Compound & Symmetry & Method & Am 6d PDOS per atom integrated over occupied states & Occupied Am 6d band center relative to the valence band maximum [eV] & Am 5f PDOS per atom integrated over occupied states & Occupied Am 5f band center relative to the valence band maximum [eV] & Se 4p PDOS per atom integrated over occupied states & Occupied Se 4p band center relative to the valence band maximum [eV] \\
\hline
FrAm(SeO4)2 & P-1 & r2SCAN & 1.1 & -5.14 & 6.2 & -0.61 & 1.4 & -7.12 \\